{"formula": "LaSc3ZrSe8", "sg": "R-3m", "xc": "a learned potential, quasi-harmonic to first order, on a structure that the potential relaxed and DFT didn't", "average linear thermal expansion coefficient at room temperature (machine-learning potential) [ppm/K]": 8.0, "average linear CTE (300–1000 K, MLIP) [ppm/K]": 8.4, "average Grüneisen parameter at room temperature from a machine-learning potential": 0.799, "αV KT (300 K, ML potential) [MPa/K]": 1.16, "αa(300 K) from a machine-learned interatomic potential [ppm/K]": 9.3, "αb (300 K, MLIP) [ppm/K]": 9.3}
{"formula": "KGaPH", "sg": "P3m1", "xc": "r2SCAN+rVV10", "bulk modulus B0 [GPa]": 42}
{"formula": "V2AlC MAX phase(20-21) slab", "xc": "r2SCAN", "γ_surf [J/m²]": 2.44}
{"formula": "LaMgCu", "sg": "P-62m", "xc": "isotropic Eliashberg theory in PBEsol", "superconducting critical temperature Tc from the isotropic Eliashberg equations [K]": 3.1}
{"formula": "Sr2F5(010) slab", "sg": "Ibam", "xc": "r2SCAN", "WF [eV]": 8.33}
{"formula": "Sc2Rh3Ge5", "sg": "Cmc21", "xc": "r2SCAN", "mass density [g/cc]": 7.70, "energy relative to competing phases [meV/atom]": 43, "cohesive energy [eV atom⁻¹]": 5.10, "DOS(EF) [per eV per atom]": 0.35}
{"formula": "InSe", "sg": "Pnnm", "xc": "r2SCAN+rVV10", "mass density [g/cc]": 6.07, "energy relative to competing phases [meV/atom]": 16, "cohesive energy [eV atom⁻¹]": 3.30, "experimental value": "InSe (rhombohedral, R3m): density 5.53 g/cm³"}
{"formula": "AgTaWO6", "sg": "Ima2", "xc": "HSE06", "calculated smallest direct band-gap energy Eg,dir [eV]": 4.22, "calculated Eg^SOC [eV]": 3.81}
{"formula": "In4SnSe8", "sg": "R3m", "xc": "HSEsol", "formation energy [eV atom⁻¹]": -0.57}
{"formula": "RbLaS2", "sg": "R-3m", "xc": "r2SCAN", "lattice thermal conductivity along the a axis at room temperature from the Boltzmann transport equation with r2SCAN [W/mK]": 3.64, "κph(300 K) parallel to b from the Peierls–Boltzmann equation at the r²SCAN level [W/mK]": 3.64, "lattice thermal conductivity κL in the c direction at room temperature from the phonon BTE with the r2SCAN functional [W/mK]": 2.01, "thermal-conductivity-weighted median phonon mean free path at room temperature from r2SCAN BTE calculations [nm]": 22.1, "4ph scattering rate Γ_4ph normalised by the total rate for heat-carrying modes at room temperature (BTE with r2SCAN force constants) [%]": 10.4}
{"formula": "Rb2PdF6", "sg": "Fm-3m", "xc": "r2SCAN", "mass density [g/cc]": 4.18, "energy relative to competing phases [meV/atom]": -67, "cohesive energy [eV atom⁻¹]": 3.55}
{"formula": "LuAlO3", "sg": "Pnma", "xc": "r2SCAN, harmonic", "min ω_opt(Γ) (r2SCAN, < 0 if imaginary) [1/cm]": 97, "frequency of the top phonon branch at Γ at the r2SCAN level, ignoring LO-TO splitting [1/cm]": 728, "lowest wavenumber of the cell-doubling phonons calculated with r2SCAN (negative if imaginary) [1/cm]": 82, "r2SCAN most negative phonon frequency (0 if no imaginary modes) [1/cm]": 0, "r²SCAN maximum phonon frequency ω_max [1/cm]": 758, "avg. phonon freq. (DFT, r2SCAN) [1/cm]": 402}
{"formula": "AgZn2InTe4(103) slab", "sg": "I-4", "xc": "r2SCAN+rVV10", "γ_surf [J/m²]": 0.49}
{"formula": "LaGaOSe2", "sg": "Pca21", "xc": "perturbation theory (r2SCAN)", "electronic relative permittivity εel provided to AMSET": 6.3}
{"formula": "Mg3Nb2O8", "sg": "Cmce", "xc": "G0W0 from r2SCAN (with r2SCAN's spin-orbit coupling added)", "calculated direct QP gap (G₀W₀+SOC) [eV]": 7.29, "lowest direct bandgap relative to the fundamental bandgap (one-shot GW with spin-orbit interaction) [eV]": 0.06}
{"formula": "Ba3BiO", "sg": "Pm-3m", "xc": "Meep, on r2SCAN+rVV10", "extinction ratio of the wire-grid polariser at a wavelength of 193 nm [dB]": 7.5, "wire grid polarizer transmission (193 nm) [%]": 20}